DFT results

| formula | space group | system | functional | remark | result | measured |
|---|---|---|---|---|---|---|
| Ta8Nb2CrMo | #139 | - | SevenNet-0 (machine-learned potential) | - | Hill shear modulus 19.14 GPa; polycrystalline Young's modulus (Hill) 55.68 GPa; elastic stiffness c11 241.5 GPa; elastic stiffness c12 202.4 GPa; elastic stiffness c13 185.0 GPa; elastic stiffness c33 230.2 GPa | - |
| Fe3AlB4 | Pmmm | - | PET-OMat-S (machine-learned potential) | - | Hill shear modulus 104.1 GPa; polycrystalline Young's modulus (Hill) 269.6 GPa; ν (Hill average) 0.295; longitudinal acoustic velocity (polycrystalline average) 7.787 km/s; polycrystalline shear wave velocity 4.200 km/s; θD from elastic constants 687.7 K | - |
| AuCu7 | #225 | - | GFN1-xTB (tight binding) | - | Hill shear modulus 20.16 GPa; polycrystalline Young's modulus (Hill) 55.88 GPa; elastic stiffness c11 99.47 GPa; elastic stiffness c12 72.74 GPa; elastic stiffness c44 26.56 GPa; ν (Hill average) 0.386 | - |
| CuPdAu7 | #163 | - | PET-OMAD-S (machine-learned potential) | - | Hill shear modulus 26.50 GPa; polycrystalline Young's modulus (Hill) 75.47 GPa; maximum zone-centre phonon frequency ω_max of the modelled cell 181.4 1/cm; energy per atom referenced to the P312 atomic arrangement 2.272 meV/atom; ν (Hill average) 0.424; longitudinal acoustic velocity (polycrystalline average) 3.368 km/s | - |
| HfCuIn | #189 | - | SevenNet-0 (machine-learned potential) | doubtful: it relaxed to a cell whose proportions differ from the given one's by over 8% | Hill shear modulus 17.84 GPa; polycrystalline Young's modulus (Hill) 50.87 GPa; elastic stiffness c11 136.0 GPa; elastic stiffness c12 96.82 GPa; elastic stiffness c13 109.7 GPa; elastic stiffness c33 119.1 GPa | - |
| Y2Pt5Si2 | #123 | - | HSE06 | - | Hill shear modulus 63.86 GPa; polycrystalline Young's modulus (Hill) 169.9 GPa; elastic stiffness c11 225.2 GPa; elastic stiffness c12 111.9 GPa; elastic stiffness c13 144.2 GPa; elastic stiffness c33 272.3 GPa | - |
| B2 ScRu | Pm-3m | - | PET-OMat-S (machine-learned potential) | - | Hill shear modulus 44.41 GPa; polycrystalline Young's modulus (Hill) 120.2 GPa; elastic stiffness c11 214.1 GPa; elastic stiffness c12 98.25 GPa; elastic stiffness c44 37.14 GPa; ν (Hill average) 0.354 | Young's modulus = 155 GPa (B2) |
| CdHg4Se3Te2 | #8 | - | Stillinger-Weber (force field) | - | Hill shear modulus 17.73 GPa; polycrystalline Young's modulus (Hill) 47.27 GPa; ν (Hill average) 0.333; longitudinal acoustic velocity (polycrystalline average) 3.031 km/s; polycrystalline shear wave velocity 1.516 km/s; θD from elastic constants 162.4 K | - |
| YHfPt6 | #123 | - | MACE-MPA-0 (machine-learned potential) | - | Hill shear modulus 91.40 GPa; polycrystalline Young's modulus (Hill) 240.5 GPa; elastic stiffness c11 310.4 GPa; elastic stiffness c12 170.6 GPa; elastic stiffness c13 170.4 GPa; elastic stiffness c33 315.7 GPa | - |
| Co2AgSn4 | R-3m | - | PET-OMat-S (machine-learned potential) | - | Hill shear modulus 32.58 GPa; polycrystalline Young's modulus (Hill) 86.13 GPa; elastic stiffness c11 122.4 GPa; elastic stiffness c12 62.53 GPa; elastic stiffness c13 54.22 GPa; elastic stiffness c33 138.2 GPa | - |
| TaRuCu3Pt | Cm | Cm order with 42% unlike pairs | PET-MAD-S 1.6 (machine-learned potential) | - | Hill shear modulus 90.11 GPa; polycrystalline Young's modulus (Hill) 237.7 GPa; maximum zone-centre phonon frequency ω_max of the modelled cell 391.9 1/cm; energy per atom referenced to the R3m atomic arrangement 22.96 meV/atom; ν (Hill average) 0.319; longitudinal acoustic velocity (polycrystalline average) 4.962 km/s | - |
| RbLiCuP | #11 | - | PET-OMat-S (machine-learned potential) | - | Hill shear modulus 12.11 GPa; polycrystalline Young's modulus (Hill) 31.38 GPa; ν (Hill average) 0.295; longitudinal acoustic velocity (polycrystalline average) 3.617 km/s; polycrystalline shear wave velocity 1.949 km/s; θD from elastic constants 223.5 K | - |